DFT results

We ran r2SCAN ΔSCF on the O atom (of those within 4 Å) whose 1s level changes most at interstitial H (charge -1) in In-Ga-Zn oxide (amorphous, 4:1:1 metal atomic ratio) (remark: not checked against measurements; a learned potential made the glass; without the cell's charged background, about 0.2 eV higher per unit of positive charge; some sites aren't minima in HSE06; some sites include a lasting rearrangement of the glass; most sites probably have a lower form) and found that its mean O 1s core-level binding-energy shift over 16 sites (relative to the O mean in the defect-free film) is -0.34 eV, its O 1s core-level binding energy shift relative to the O average in the defect-free film (minimum over 16 sites) is -1.00 eV, its highest of 16 site-resolved oxygen 1s binding-energy shifts, with the oxygen mean in the defect-free film taken as zero is 0.32 eV, its ΔEB(O 1s) averaged over the 3 sites with a first coordination shell of 2 In and 1 Zn, measured from the mean O value in the film without defects is -0.73 eV and its average O 1s binding energy shift of the 3 O atoms coordinated by 4 In, with respect to the O average in the defect-free film is -0.11 eV.

We ran r2SCAN ΔSCF on an O atom (neighbours Ga at 1.85 Å (which has 4 O), Zn at 1.90 Å (4 O), Zn at 1.92 Å (4 O), In at 2.63 Å (4 O); 3.37 Å from the defect) at an O vacancy holding one H (charge -1; as H on metal; the missing O was bonded to 2 In and 1 Ga; nearest metals In at 1.4 Å, In at 1.8 Å, Ga at 2.3 Å, Zn at 3.4 Å and Zn at 3.4 Å) in In-Ga-Zn oxide (amorphous, 1:3:2 metal atomic ratio) (remark: not checked against measurements; a learned potential made the glass; metals trap two of the electrons, and in HSE06 such forms are almost never as stable as charge +1; without the cell's charged background, about 0.2 eV higher per unit of positive charge) and found that its O 1s chemical shift in binding energy, referenced to the average of all O sites in the defect-free film is -0.08 eV.

When an O atom (bonded to 1 Si at 1.63 Å and 1 Hf at 1.99 Å with an angle of 103°; 2.2 Å from the defect's centre; 0.5 Å into the amorphous SiO2 from the interface) at interstitial H (charge -1; 1.3 Å into the amorphous SiO2 from the interface) in a stack of monoclinic HfO₂(001)/amorphous SiO₂ stack is calculated with PBEsol ΔSCF on HSE06 geometries (remark: atoms' shifts narrowly missed their lab check; one small model of the interface; includes this model's interface dipole; not converged with the cell's size), the O 1s core-level shift relative to the mean binding energy inside the defect-free monoclinic HfO₂ is -0.97 eV and the initial-state O 1s binding-energy shift with respect to the mean peak position inside the monoclinic HfO₂ without the defect is -1.61 eV.

When an O atom (bonded to 3 Ga at 1.81 to 1.94 Å; 1.7 Å into the β-Ga2O3 from the interface) in a stack of amorphous SiO2 on β-Ga2O3(-201) is calculated with r2SCAN ΔSCF on HSE06 geometries (remark: atoms' shifts narrowly missed their lab check; one small model of the interface), the EB(O 1s) − mean EB(O 1s, β-Ga₂O₃ interior) is -0.30 eV.

When the Al_Si–Ge_Si pair in α-quartz SiO₂ (space group P3₂21) (charge -1, atom: O with 1 Ge at 1.70 Å and 1 Al at 1.74 Å, 1.7 Å from the defect) is calculated with PBEsol ΔSCF on r2SCAN geometries (remark: such values missed their lab check), the O 1s binding energy shift with respect to the pristine bulk is -2.24 eV.

We ran r2SCAN ΔSCF on an O atom (of a hydroxyl; neighbours In at 2.13 Å (which has 6 O), In at 2.18 Å (6 O), In at 2.25 Å (6 O); H at 0.975 Å; 0.98 Å from the defect) at interstitial H (charge +1; as a hydroxyl; nearest metals In at 2.4 Å, In at 2.5 Å, In at 2.6 Å, Ga at 3.1 Å and In at 3.1 Å) in In-Ga-Zn oxide (amorphous, 3:1:1 metal atomic ratio) (remark: a learned potential made the glass; without the cell's charged background, about 0.2 eV higher per unit of positive charge) and found that its O 1s chemical shift in binding energy, referenced to the average of all O sites in the defect-free film is 2.04 eV.

We ran HSE06 ΔSCF on r2SCAN geometries on an O atom (of a hydroxyl; neighbours In at 2.19 Å (which has 5 O), In at 2.48 Å (6 O), In at 2.56 Å (6 O); H at 0.969 Å; 0.97 Å from the defect) at interstitial H (charge +1; as a hydroxyl; nearest metals Zn at 2.3 Å, Zn at 2.5 Å, In at 2.6 Å, Zn at 2.9 Å and In at 2.9 Å) in amorphous In-Zn oxide (In:Zn = 1:1) (remark: a learned potential made the glass; without the cell's charged background, about 0.2 eV higher per unit of positive charge) and found that its O 1s chemical shift in binding energy, referenced to the average of all O sites in the defect-free film is 1.72 eV.

When the F_O–Nᵢ pair in baddeleyite-type HfO₂ (charge 0, on the O site with 3 Hf at 2.04 to 2.14 Å, atom: O with 1 N at 1.51 Å and 3 Hf at 2.11 to 2.70 Å, part of the defect) is calculated with HSE06 ΔSCF on r2SCAN geometries (remark: such values missed their lab check), the O 1s binding energy minus its site-averaged value in the defect-free lattice is 0.98 eV.

We ran HSE06 ΔSCF on r2SCAN geometries on an O atom (neighbours Ga at 2.01 Å (which has 5 O), In at 2.03 Å (4 O), In at 2.27 Å (5 O), In at 2.27 Å (5 O); 2.59 Å from the defect) at an O vacancy (charge 0; the missing O was bonded to 4 In; nearest metals In at 1.7 Å, In at 1.9 Å, In at 2.4 Å, In at 2.7 Å and In at 3.6 Å) in amorphous In-Ga-Zn oxide (In:Ga:Zn = 2:1:1) (remark: not checked against measurements; a learned potential made the glass) and found that its O 1s chemical shift in binding energy, referenced to the average of all O sites in the defect-free film is 0.49 eV.

We ran r2SCAN ΔSCF on HSE06 geometries on an O atom (bonded to 4 Hf at 2.08 to 2.41 Å; 3.5 Å into the amorphous HfO2 from the SiO2/HfO2 interface nearest the channel's lower face) in a stack of HfO₂/SiO₂/Si(110) (remark: atoms' shifts narrowly missed their lab check; one small model of the interface; includes this model's interface dipole) and found that its O 1s core-level shift (CLS) from the average BE inside the amorphous SiO₂ covering the channel's upper face is -1.54 eV.

We ran r2SCAN ΔSCF on HSE06 geometries on an O atom (bonded to 2 Si at 1.63 to 1.64 Å with an angle of 125°; 3.1 Å from the defect's centre; 2.6 Å into the amorphous SiO2 from the interface at the Si face (0001) of 4H-SiC) at a Si dangling bond (backed by three C) with added F (charge 0; 0.1 Å into the 4H-SiC from the interface at the Si face (0001) of 4H-SiC) in a stack of model 2 of the polar SiO₂/4H-SiC interfaces (remark: atoms' shifts narrowly missed their lab check; one small model of the interface) and found that its ΔEB(O 1s) referenced to the average line position inside the a-SiO₂ layer without the defect is -0.62 eV.

We ran PBEsol ΔSCF on r2SCAN geometries on Zn_Hf in HfZrO₄ (space group Pc) (polar orthorhombic phase, Hf and Zr in alternate (001) planes, charge -2, atom: O with 2 Zr at 2.07 to 2.20 Å, 1 Hf at 2.13 Å and 1 Zn at 2.42 Å, 2.4 Å from the defect) (remark: such values missed their lab check) and found that its oxygen 1s core-electron binding energy minus its value at the same site in the defect-free lattice is -0.85 eV and its O 1s binding energy minus its site-averaged value in the defect-free lattice is -0.62 eV.

We ran LAK ΔSCF on r2SCAN geometries on an added O atom (bonded to 5 Ti at 2.12 to 2.22 Å; in the electrode's outer plane) at O on N's site (in the electrode's outer plane) in a stack of metal-insulator-metal stack of monoclinic (010) HfO₂ with (001) TiN electrodes (remark: atoms' shifts narrowly missed their lab check; one small model of the interface; the stack has a lower, rebuilt form; the shift's zero is unsure by a few tenths of an eV) and found that its oxygen 1s core-electron binding energy relative to its average between 3 and 5.5 Å from the metal in defect-free monoclinic HfO₂(010) is -0.50 eV.

We ran r2SCAN ΔSCF on r2SCAN+rVV10 geometries on an O atom (bonded to C, and to Zn of the surface) of intact adsorbed CoCp(CO)2 on clean amorphous InGaZnO₄ surface (coverage 0.86 per nm²) (remark: not checked against measurements; one small patch, and a learned potential made the glass; a bond of the surface opens) and found that its core-level O 1s binding-energy shift (relative to O bonded to C in gaseous CoCp(CO)2) is -1.71 eV, its initial-state part of the O 1s shift (relative to O bonded to C in gaseous CoCp(CO)2) is -0.37 eV and its final-state (screening) part of the O 1s shift (relative to O bonded to C in gaseous CoCp(CO)2) is -1.34 eV.

We ran HSE06 ΔSCF on r2SCAN geometries on interstitial Ru in α-Al2O3 (space group R-3c) (charge -2, atom: O with 4 Al at 1.80 to 2.33 Å, 1 Ru at 2.03 Å and 2 O at 2.20 to 2.28 Å, part of the defect) (remark: such values missed their lab check) and found that its O 1s binding energy shift with respect to the pristine bulk is -2.42 eV.

We ran r2SCAN ΔSCF on Zn on Sn's site next to interstitial H in rutile SnO2 (space group P42/mnm) (charge -1, atom: O with 2 Sn at 2.00 to 2.01 Å and 1 Zn at 2.14 Å, 2.1 Å from the defect) (remark: such values missed their lab check) and found that its O 1s binding energy shift with respect to the pristine bulk is -1.22 eV, its initial-state component of the oxygen 1s XPS chemical shift, referenced to the defect-free host is -1.19 eV and its final-state contribution to the O 1s core-level shift relative to the perfect crystal is -0.03 eV.

When an O atom (neighbours Ga at 1.88 Å (which has 4 O), Zn at 2.02 Å (4 O), In at 2.15 Å (6 O), Zn at 2.19 Å (5 O)) in In-Ga-Zn oxide (amorphous, 5:1:6 metal atomic ratio) (defect-free, quenched sample 2) is calculated with HSE06 ΔSCF on r2SCAN geometries (remark: not checked against measurements; a learned potential made the glass), the O 1s chemical shift in binding energy, referenced to the average of all O sites in the defect-free film is 0.21 eV.

We ran HSE06 ΔSCF on an O atom (bonded to 3 Zr at 2.08 to 2.31 Å; 5.2 Å from the defect's centre; 4.5 Å into the amorphous ZrO2 from the interface) at an O vacancy (charge +1; spin moment 1 μB; 1.7 Å into the amorphous ZrO2 from the interface) in a stack of amorphous Al₂O₃ with an amorphous ZrO₂ overlayer (remark: atoms' shifts narrowly missed their lab check; one small model of the interface; the mean of any spin-split line; includes a wider rearrangement of the stack; the carrier is trapped on other atoms nearby) and found that its O 1s binding energy shift with respect to the same atom without the defect is 0.63 eV.

We ran r2SCAN ΔSCF on the O atom (of those within 4 Å) whose 1s level changes most at an O vacancy (charge 0) in amorphous InZnO_x (In/Zn = 1/3) (remark: not checked against measurements; a learned potential made the glass; most sites may ionize in a larger cell; some sites aren't minima in HSE06; some sites include a lasting rearrangement of the glass) and found that its mean O 1s core-level binding-energy shift over 16 sites (relative to the O mean in the defect-free film) is -0.12 eV, its O 1s core-level binding energy shift relative to the O average in the defect-free film (minimum over 16 sites) is -0.82 eV, its highest of 16 site-resolved oxygen 1s binding-energy shifts, with the oxygen mean in the defect-free film taken as zero is 0.50 eV, its O 1s binding energy shift scatter (1σ, 16 sites) is 0.32 eV, its ΔEB(O 1s) averaged over the 3 sites with a first coordination shell of 3 In and 1 Zn, measured from the mean O value in the film without defects is -0.36 eV and its ΔEB(O 1s) averaged over the 8 sites with a first coordination shell of 1 In and 3 Zn, measured from the mean O value in the film without defects is -0.03 eV.

We ran HSE06 ΔSCF on an O atom (bonded to 2 Si at 1.62 to 1.68 Å with an angle of 117°; 3.1 Å from the defect's centre; 0.4 Å into the amorphous SiO2 from the interface) at a Ge dangling bond (backed by two Si and one Ge) (charge 0; spin moment 1 μB; 1.4 Å into the Si0.5Ge0.5 from the interface) in a stack of SiO₂ on the (001) surface of relaxed Si₀.₅Ge₀.₅ (remark: atoms' shifts narrowly missed their lab check; one small model of the interface; the alloy is an ordered stand-in; the mean of any spin-split line) and found that its O 1s binding energy shift with respect to the same atom without the defect is -0.03 eV.

When C on O's site next to interstitial H in β-Ga2O3 (space group C2/m) (charge +1, on the O site with 3 Ga at 1.84 to 1.94 Å, atom: O with 1 H at 1.05 Å, 3 Ga at 1.91 to 2.13 Å and 1 O at 2.48 Å, 1.0 Å from the defect) is calculated with HSE06 ΔSCF on r2SCAN geometries (remark: such values missed their lab check), the oxygen 1s core-electron binding energy minus its value at the same site in the defect-free lattice is 1.83 eV and the O 1s binding energy minus its site-averaged value in the defect-free lattice is 1.96 eV.

We ran HSE06 ΔSCF on an O atom (bonded to 2 Si at 1.61 to 1.66 Å with an angle of 148°; 3.4 Å from the defect's centre; 1.3 Å into the amorphous SiO2 from the interface) at a Si dangling bond (backed by three Si, a model of the Pb1 centre) (charge -1; 0.9 Å into the Si from the interface) in a stack of SiO₂-covered Si(001) (model #2) (remark: atoms' shifts narrowly missed their lab check; one small model of the interface) and found that its O 1s binding energy shift with respect to the same atom without the defect is -0.75 eV.

When an O atom (of a hydroxyl; neighbours In at 2.18 Å (which has 6 O), In at 2.35 Å (6 O), In at 2.36 Å (6 O); H at 0.974 Å; 0.97 Å from the defect) at interstitial H (charge +1; as a hydroxyl; nearest metals In at 2.7 Å, In at 2.8 Å, In at 2.9 Å, In at 2.9 Å and In at 3.0 Å) in In-Ga-Zn oxide (amorphous, 2:3:1 metal atomic ratio) is calculated with HSE06 ΔSCF on r2SCAN geometries (remark: a learned potential made the glass; without the cell's charged background, about 0.2 eV higher per unit of positive charge), the O 1s chemical shift in binding energy, referenced to the average of all O sites in the defect-free film is 1.47 eV.

We ran r2SCAN ΔSCF on HSE06 geometries on an O atom (bonded to 1 Zn at 1.95 Å and 2 Hf at 2.05 to 2.16 Å; 4.1 Å from the defect's centre; at the interface) at an O vacancy with added 2 H (charge +4; 1.2 Å into the amorphous InGaZn4O7 from the interface) in a stack of amorphous InGaZn₄O₇ with an amorphous HfO₂ overlayer (remark: atoms' shifts narrowly missed their lab check; one small model of the interface; includes a wider rearrangement of the stack; the passivant doesn't stay bonded at the defect) and found that its O 1s binding energy shift with respect to the same atom without the defect is 0.55 eV.

When an O atom (bonded to 2 Si at 1.63 Å with an angle of 130°; 0.1 Å into the amorphous ZrO2 from the interface) in a stack of amorphous SiO₂ with an amorphous ZrO₂ overlayer is calculated with HSE06 ΔSCF (remark: atoms' shifts narrowly missed their lab check; one small model of the interface), the oxygen 1s binding energy minus its average over the interior of the amorphous ZrO₂ layer is 1.62 eV.

We ran HSE06 ΔSCF on an O atom (bonded to 2 Al at 1.72 to 1.81 Å with an angle of 137°; 2.7 Å into the amorphous Al2O3 from the interface) in a stack of Al₂O₃/InP(001) stack (In-terminated substrate) (remark: atoms' shifts narrowly missed their lab check; one small model of the interface) and found that its oxygen 1s binding energy minus its average over the interior of the amorphous Al₂O₃ layer is -1.46 eV.

We ran RPBE ΔSCF on r2SCAN+rVV10 geometries on an O atom (in C3H2CoNO4; bonded to C; one of 3 alike) of reacted Co(CO)3(NO) (turned into C3HCoNO4 (with H from the slab, on H and Ru)) on Ru(0001), with a full layer of H in fcc hollows (coverage 0.99 per nm²) (remark: not checked against measurements; other products may be lower; a charge-transfer final state, so the main line may lie higher) and found that its O 1s binding energy plus the adsorbate-free surface's work function minus the 1s binding energy of O bonded to C in gaseous Co(CO)₃(NO) is -1.98 eV.

When an O atom (neighbours Ga at 1.81 Å (which has 4 O), Zn at 1.91 Å (4 O), Zn at 1.93 Å (4 O); 2.6 Å from the defect) at interstitial H (charge -1; as H on metal; nearest metals Zn at 1.6 Å, Zn at 1.8 Å, Zn at 2.8 Å, Zn at 3.2 Å and Ga at 3.3 Å) in amorphous GaZnO_x (Ga/Zn = 1/2) is calculated with LAK ΔSCF on r2SCAN geometries (remark: not checked against measurements; a learned potential made the glass; usually not the lowest form at this charge; includes a lasting rearrangement of the glass; without the cell's charged background, about 0.2 eV higher per unit of positive charge), the O 1s chemical shift in binding energy, referenced to the average of all O sites in the defect-free film is 0.13 eV.

When an O atom (bonded to 3 Hf at 2.02 to 2.12 Å; 4.2 Å into the amorphous HfO2 from the electrode's outer plane) in a stack of MIM capacitor with TiN(001) electrodes, amorphous HfO₂ and amorphous SiO₂ dielectrics and 1.7 added O per nm² is calculated with LAK ΔSCF on r2SCAN geometries (remark: atoms' shifts narrowly missed their lab check; one small model of the interface; the shift's zero is unsure by a few tenths of an eV), the core-level shift (CLS) of O 1s from its mean binding energy in amorphous HfO₂ between 3 and 5.5 Å from the metal is 0.20 eV.

We ran PBEsol ΔSCF on HSE06 geometries on an O atom (bonded to 1 Ge at 1.73 Å and 2 Hf at 2.11 to 2.37 Å; 1.1 Å into the amorphous HfO2 from the interface) in a stack of HfO₂-covered Ge(001) (remark: atoms' shifts narrowly missed their lab check; one small model of the interface) and found that its oxygen 1s binding energy minus its average over the interior of the amorphous HfO₂ layer is 0.07 eV, its O 1s XPS shift (initial-state part, referenced to the average peak position inside the amorphous HfO₂ film) is 0.34 eV and its final-state screening component of the O 1s XPS shift from the mean line in the bulk-like region of the amorphous HfO₂ is -0.27 eV.

When an O atom (of a hydroxyl; neighbours In at 2.11 Å (which has 5 O), In at 2.12 Å (6 O); H at 0.989 Å; 0.99 Å from the defect) at interstitial H (charge -1; as a hydroxyl; nearest metals Ga at 2.6 Å, In at 2.6 Å, In at 2.6 Å, In at 2.7 Å and In at 3.2 Å) in amorphous InGaO_x (In/Ga = 1/1) is calculated with HSE06 ΔSCF on r2SCAN geometries (remark: a learned potential made the glass; it may ionize in a larger cell; metals trap two of the electrons, and in HSE06 such forms are almost never as stable as charge +1; without the cell's charged background, about 0.2 eV higher per unit of positive charge), the O 1s chemical shift in binding energy, referenced to the average of all O sites in the defect-free film is 0.36 eV.

When an O atom (bonded to 2 Si at 1.62 to 1.63 Å with an angle of 127°; 6.1 Å into the amorphous SiO2 from the interface at the N face (000-1) of Al0.25Ga0.75N) in a stack of SiO₂/Al₀.₂₅Ga₀.₇₅N (polar faces) is calculated with HSE06 ΔSCF (remark: atoms' shifts narrowly missed their lab check; one small model of the interface), the oxygen 1s binding energy minus its average over the interior of the amorphous SiO₂ layer is -0.09 eV.